Calculated properties

GGA-PBEsol predicts that AlZn2SbO6 (space group R3) has a minimum optical phonon frequency ω_min at the Γ point (imaginary modes negative) of 112.2 1/cm, an average high-frequency dielectric constant of 4.346, a direction-averaged n(0) of 2.085 and a refractive index difference ne − no of -0.030. HSE gives GaBAs2 (space group R3m) a theoretical minimum direct band gap of 0.935 eV. HSE predicts that SrGa4Ge3 (space group P4/mmm) has a theoretical bandgap of 0.00 eV. GGA-PBEsol gives Mg4SnSe5 (space group R-3m) ([0001], [11-20] shear strain component = +3.38%) a hole eff. mass (directional harmonic avg.) of 0.561 m_e, a ΔE vs. the undeformed cell of 3.318 meV/atom and a shear component of the stress tensor of 1.459 GPa.